{"compound": "AlTi2O5", "space_group": "Cmcm", "method": "hybrid DFT (HSE06)", "magnetic moment per atom [μB/atom]": 0.00}
{"compound": "Heusler-type trimanganese silicide", "method": "DFT (r2SCAN)", "magnetic moment per atom [μB/atom]": 0.25}
{"compound": "Ti2WO6", "space_group": "P-31m", "method": "r2SCAN+U", "magnetic moment per atom [μB/atom]": 0.22}
{"compound": "Ca3CoMnO6", "space_group": "R-3c", "method": "DFT (r2SCAN)", "magnetic moment per atom [μB/atom]": 0.00}
{"compound": "SmPd3S4", "space_group": "Pm-3n", "method": "DFT (r2SCAN)", "remark": "4f moments left out", "magnetic moment per atom [μB/atom]": 0.00}
{"compound": "CdGa4P4S", "space_group": "Cm", "method": "HSE06+D3", "magnetic moment per atom [μB/atom]": 0.00}
{"compound": "TaSe", "space_group": "R-3m", "method": "r2SCAN+D4", "magnetic moment per atom [μB/atom]": 0.00}
{"compound": "Pd9GaSn2", "space_group": "I4mm", "method": "DFT (r2SCAN)", "magnetic moment per atom [μB/atom]": 0.00}
{"compound": "Sc5In6", "space_group": "Immm", "method": "DFT-PBEsol", "magnetic moment per atom [μB/atom]": 0.00}
{"compound": "Ag2GaBO4", "space_group": "I-4", "method": "DFT (r2SCAN)", "magnetic moment per atom [μB/atom]": 0.00}
{"compound": "Rb2Zn3S4", "space_group": "Ibam", "method": "hybrid DFT (HSE06)", "magnetic moment per atom [μB/atom]": 0.00}
{"compound": "SrFe31", "space_group": "Fm-3m", "method": "DFT (r2SCAN)", "magnetic moment per atom [μB/atom]": 2.57}
{"compound": "Ba6Mg7", "space_group": "R-3m", "method": "DFT (r2SCAN)", "magnetic moment per atom [μB/atom]": 0.00}
{"compound": "Sc2MgCu3", "space_group": "P-3m1", "method": "DFT (r2SCAN)", "magnetic moment per atom [μB/atom]": 0.00}
{"compound": "LiNb2O5", "space_group": "Cmmm", "method": "hybrid DFT (HSE06)", "magnetic moment per atom [μB/atom]": 0.12}
{"compound": "Hf2TcOs", "space_group": "Fm-3m", "method": "DFT (r2SCAN)", "magnetic moment per atom [μB/atom]": 0.00}